DFT results

At the PBEsol level, MoAg3 (Pmmm) shows a formation energy per atom of 0.44 eV/atom.
According to PET-OMAD-S (machine-learned potential), Au1 Cu1 In2 Te4 (I-4, tetragonal) has an isotropic shear modulus μ (Hill approximation) of 15.64 GPa, an E_Hill of 42.37 GPa, an elastic tensor component C11 of 60.04 GPa, an elastic tensor component C12 of 41.85 GPa, an elastic tensor component C13 of 42.88 GPa and an elastic tensor component C33 of 61.10 GPa.